Computed values

- wurtzite GaN, silver on the gallium site ($\mathrm{Ag_{Ga}}$), charge -1, spin 1/2, about C3v symmetry, nucleus: Ga with 4 N at 1.92 to 1.96 Å, 1.92 Å from the atom with the most spin, mean of 3 alike: HSE06 hybrid DFT (remark: the isotropic part lacks core polarization) principal ⁶⁹Ga hyperfine value (smallest in size) -53.9 MHz, principal ⁶⁹Ga hyperfine value (middle in size) -55.8 MHz, principal ⁶⁹Ga hyperfine value (largest in size) -56.7 MHz